* B-substituted Si site at the coincidence heterointerface of Si-terminated CoSi2(111) with body-centered cubic Ta(110), one solute atom per 1.22 nm², matched at 5:8 surface cells, rotated by 24.7°, Ta strained by 0.5% and -1.5%: r2SCAN (remark: not checked against measurements; an idealized interface, with no sites tried inside the Ta) solute segregation energy to the energetically preferred site from a substitutional site in bulk CoSi2 (negative if bound) -1.45 eV
* W substituting for Si at the coincidence interface of Si-terminated CoSi2(111) with two sheets of graphene, substituting for Si 4.6 Å from the interface plane, one solute atom per 1.10 nm², matched at 3:7 surface cells, rotated by 10.9°, graphene strained by 0.1% and 0.1%: r2SCAN+rVV10 (remark: not checked against measurements; an idealized interface, with no sites tried inside the graphene) solute segregation energy, referenced to a substitutional site in bulk CoSi2 (negative values favour segregation) -0.25 eV
* Al substituting for Si at the coincidence CoSi2–w-AlN interface (Si-terminated CoSi2(111), N-terminated AlN(000-1)), substituting on the most open Si site, one solute atom per 1.10 nm², matched at 9:13 surface cells, rotated by 13.9°, AlN strained by 0.7% and 0.7%: r2SCAN (remark: not checked against measurements; an idealized interface, with no sites tried inside the AlN) solute segregation energy, referenced to a substitutional site in bulk CoSi2 (negative values favour segregation) -0.38 eV
* tin substituted for cobalt at the Σ11 (113)[1-10] symmetrical tilt grain boundary in fluorite-structured CoSi2, substituting on the most compressed Co site, one solute atom per 0.94 nm²: r2SCAN (remark: not checked against measurements) solute segregation energy, referenced to a substitutional site in bulk CoSi2 (negative values favour segregation) 1.73 eV
* substitution of Si by Ru at the coincidence interface formed by the Si-terminated (111) surface of CoSi2 and the (0001) surface of β-Si3N4, one solute atom per 0.49 nm², matched at 4:1 surface cells, rotated by 0°, Si3N4 strained by -1.2% and -1.2%: PBEsol (remark: not checked against measurements; an idealized interface, with no sites tried inside the Si3N4; depends on the coverage, as the cell is narrow) solute segregation energy to the energetically preferred site from a substitutional site in bulk CoSi2 (negative if bound) -0.41 eV
* Ta substituting for Si at the coincidence interface of Si-terminated CoSi2(111) with Ta-terminated WC-type TaN(0001), one solute atom per 0.86 nm², matched at 7:12 surface cells, rotated by 10.9°, TaN strained by -2.2% and -2.2%: PBEsol (remark: not checked against measurements; an idealized interface, with no sites tried inside the TaN) solute segregation energy to the energetically preferred site from a substitutional site in bulk CoSi2 (negative if bound) -0.57 eV